DFT results

Formula & Symmetry & System & experiment & Method & Remark & Result \\
\hline
LaFeAl2O6 & Fm-3m & - & - & DFT-PBE & not the ground state; doubtful & D(E) averaged from about 0.2 eV below to about 0.2 eV above E_F 0.223 states/eV per atom; electron spin polarization in an energy window around E_F -71.25 % \\
MgCu2-type LaAl2 & - & at a pressure of 6 GPa & - & revPBE & - & D(E) averaged from about 0.2 eV below to about 0.2 eV above E_F 0.575 states/eV per atom \\
Ti2SiTe6 & C2/m & - & - & DFT-PBEsol & - & D(E) averaged from about 0.2 eV below to about 0.2 eV above E_F 0.458 states/eV per atom \\
Pd3In2Bi2 & C2/m & on the lattice of Ni3In2Bi2 & - & DFT-PBEsol & - & D(E) averaged from about 0.2 eV below to about 0.2 eV above E_F 0.381 states/eV per atom \\
Nb4CN3 & Cmmm & - & - & DFT-PBE & - & D(E) averaged from about 0.2 eV below to about 0.2 eV above E_F 0.413 states/eV per atom \\
Lu2Pd2Si & P4/mbm & - & - & DFT-r2SCAN & - & D(E) averaged from about 0.2 eV below to about 0.2 eV above E_F 0.452 states/eV per atom \\
eta-Cu2In & - & - & - & optB88-vdW & - & D(E) averaged from about 0.2 eV below to about 0.2 eV above E_F 0.202 states/eV per atom \\
marcasite-type NiSb2 & - & - & - & DFT-r2SCAN & - & D(E) averaged from about 0.2 eV below to about 0.2 eV above E_F 0.386 states/eV per atom \\
RuSi & P63/mmc & atoms initially in the NiAs-type arrangement & - & DFT-PBE & - & D(E) averaged from about 0.2 eV below to about 0.2 eV above E_F 0.533 states/eV per atom; average Fermi velocity 2.285 10⁵ m/s; structural energy difference relative to the P213 form 237.2 meV per atom \\
NbMo4 & R-3m & - & - & DFT-PBE & - & D(E) averaged from about 0.2 eV below to about 0.2 eV above E_F 0.862 states/eV per atom \\
NbW2S6 & - & sheet, under an in-plane biaxial strain of -1% & - & GFN1-xTB (tight binding) & - & D(E) averaged from about 0.2 eV below to about 0.2 eV above E_F 0.632 states/eV per atom; strain energy per atom 2.052 meV per atom; avg. in-plane σ_2D (tension > 0) -1.129 N/m \\
ZrPdTe4 & P-3m1 & - & - & DFT (LDA) & - & D(E) averaged from about 0.2 eV below to about 0.2 eV above E_F 0.344 states/eV per atom \\
LaCeNiO4 & I4mm & under biaxial strain of +3% in the (001) plane, other dimensions fixed & - & DFT-PBE & doubtful & D(E) averaged from about 0.2 eV below to about 0.2 eV above E_F 0.937 states/eV per atom; electron spin polarization in an energy window around E_F 78.38 %; largest atomic spin magnetic moment 0.592 μ_B; strain energy per atom 15.77 meV per atom; average in-plane stress (σ_xx + σ_yy)/2 (tensile > 0) 8.005 GPa \\
Hf3TaS3Se5 & - & sheet, under an in-plane biaxial strain of +1% & - & DFT (LDA) & - & D(E) averaged from about 0.2 eV below to about 0.2 eV above E_F 0.297 states/eV per atom; strain energy per atom 1.879 meV per atom; avg. in-plane σ_2D (tension > 0) 0.943 N/m \\
Hf6CN3 & Pm & under biaxial strain of +1.5% in the (100) plane, other dimensions fixed & - & DFT-PBEsol & - & D(E) averaged from about 0.2 eV below to about 0.2 eV above E_F 0.522 states/eV per atom; strain energy per atom 9.906 meV per atom; average in-plane stress (σ_xx + σ_yy)/2 (tensile > 0) 7.548 GPa \\
L10 NiFe & P4/mmm & - & Fe0.5Ni0.5 (alloy, Fm-3m): ordered moment 2.6 μB (for Fe, neutron diffraction and magnetometry) & PBE+rVV10L & - & D(E) averaged from about 0.2 eV below to about 0.2 eV above E_F 0.627 states/eV per atom; average Fermi velocity 4.695 10⁵ m/s; electron spin polarization in an energy window around E_F -43.56 %; largest atomic spin magnetic moment 2.635 μ_B; Drude plasma energy ħω_p averaged over directions 6.380 eV; intraband plasma frequency ω_p (E ∥ ab) 6.455 eV \\
Cr2AlB2 & Cmmm & - & - & DFT-PBE & doubtful & D(E) averaged from about 0.2 eV below to about 0.2 eV above E_F 0.513 states/eV per atom \\
CrS2 & P-3m1 & +2.4% uniaxial strain along [1-100] & - & rev-vdW-DF2 & - & D(E) averaged from about 0.2 eV below to about 0.2 eV above E_F 0.671 states/eV per atom; average Fermi velocity 2.676 10⁵ m/s; electron spin polarization in an energy window around E_F 85.07 %; largest atomic spin magnetic moment 2.321 μ_B; strain energy per atom 3.218 meV per atom; tension-positive uniaxial stress 2.454 GPa \\
ordered Ta0.5Nb0.5P & Pmm2 & - & - & DFT-r2SCAN & - & D(E) averaged from about 0.2 eV below to about 0.2 eV above E_F 0.168 states/eV per atom \\
Ti3Co2NiSi3 & Amm2 & +2.25% equibiaxial strain in (001) & - & DFT-PBE & - & D(E) averaged from about 0.2 eV below to about 0.2 eV above E_F 0.764 states/eV per atom; strain energy per atom 13.26 meV per atom; average in-plane stress (σ_xx + σ_yy)/2 (tensile > 0) 7.110 GPa \\
HfTi2NbSi4 & Pmmm & -1.2% equibiaxial strain in (001) & - & DFT-PBE & - & D(E) averaged from about 0.2 eV below to about 0.2 eV above E_F 0.578 states/eV per atom; strain energy per atom 2.256 meV per atom; average in-plane stress (σ_xx + σ_yy)/2 (tensile > 0) -1.960 GPa \\
BiSbSe3 & Immm & - & - & DFT-PBEsol & - & D(E) averaged from about 0.2 eV below to about 0.2 eV above E_F 0.585 states/eV per atom \\
FePb2SbO6 & P4/mmm & at a pressure of 4 GPa & - & DFT-PBE & - & D(E) averaged from about 0.2 eV below to about 0.2 eV above E_F 0.238 states/eV per atom; electron spin polarization in an energy window around E_F -54.08 %; largest atomic spin magnetic moment 3.570 μ_B \\
AuNiSn2 & P-6m2 & -3.6% equibiaxial strain in (0001) & - & DFT-PBE & - & D(E) averaged from about 0.2 eV below to about 0.2 eV above E_F 0.386 states/eV per atom; strain energy per atom 23.81 meV per atom; average in-plane stress (σ_xx + σ_yy)/2 (tensile > 0) -4.904 GPa \\